DFT results

formula, space group, functional, result
Ga2Ir2NiMnTi2, #115, r2SCAN, average QTAIM atomic volume of Ti 9.2 Å3; average QTAIM atomic volume of Mn 12.0 Å3; average QTAIM atomic volume of Ni 12.6 Å3; average QTAIM atomic volume of Ir 21.4 Å3; average QTAIM atomic volume of Ga 12.7 Å3
CsInSb, C2/m, r2SCAN+rVV10, average QTAIM atomic volume of Cs 38.3 Å3; average QTAIM atomic volume of In 30.1 Å3; average QTAIM atomic volume of Sb 43.8 Å3
In2AuPt2, #71, r2SCAN, average QTAIM atomic volume of Pt 21.1 Å3; average QTAIM atomic volume of Au 20.0 Å3; average QTAIM atomic volume of In 15.8 Å3
In5Pd3Ba2, #72, r2SCAN, average QTAIM atomic volume of Ba 27.6 Å3; average QTAIM atomic volume of Pd 26.1 Å3; average QTAIM atomic volume of In 25.3 Å3